With r²SCAN, we obtain for AlLa (Pm-3m) an average volume per atom of 27.7 Å³ per atom. With GGA-PBE, we obtain for cadmium sulfide (CdS) (P63/mmc) (+2% biaxial strain parallel to (11-20)) a perpendicular strain ε_⊥ along the (11-20) normal of -2.060 %.